Simulation summary

## gaseous Ir(acac)(C2H4), name: (acetylacetonato)(ethylene)iridium
ωB97M-V//ωB97X-D3(BJ) results
Ir(5d) character of the attached electron's orbital at the anion's equilibrium geometry: 74 %
Ir(6s) character of the attached electron's orbital at the anion's equilibrium geometry: 16 %
C(2p) character of the attached electron's orbital at the anion's equilibrium geometry: 6 %
r.m.s. radius of the attached electron's orbital in the geometry-optimised anion: 1.4 Å

## gaseous Ir(PF3)3, name: tris(trifluorophosphine)iridium
ωB97M-V//ωB97X-D3(BJ) results
Ir(5d) character of the attached electron's orbital at the anion's equilibrium geometry: 49 %
P(3p) character of the attached electron's orbital at the anion's equilibrium geometry: 22 %
P(3s) character of the attached electron's orbital at the anion's equilibrium geometry: 13 %
F(2p) character of the attached electron's orbital at the anion's equilibrium geometry: 9 %
fraction of the excess-electron orbital not spanned by the occupied free-atom shells at the anion equilibrium geometry: 7 %
r.m.s. radius of the attached electron's orbital in the geometry-optimised anion: 1.8 Å

## gaseous Ir(CO)(NH3), name: ammine(carbonyl)iridium
ωB97M-V//ωB97X-D3(BJ) results
Ir(5d) character of the attached electron's orbital at the anion's equilibrium geometry: 98 %
r.m.s. radius of the attached electron's orbital in the geometry-optimised anion: 1.2 Å

## gaseous IrBr(CO)2, name: bromodicarbonyliridium
ωB97M-V//ωB97X-D3(BJ) results
Ir(5d) character of the attached electron's orbital at the anion's equilibrium geometry: 38 %
C(2p) character of the attached electron's orbital at the anion's equilibrium geometry: 20 %
C(2s) character of the attached electron's orbital at the anion's equilibrium geometry: 15 %
O(2p) character of the attached electron's orbital at the anion's equilibrium geometry: 9 %
Br(4p) character of the attached electron's orbital at the anion's equilibrium geometry: 9 %
fraction of the excess-electron orbital not spanned by the occupied free-atom shells at the anion equilibrium geometry: 9 %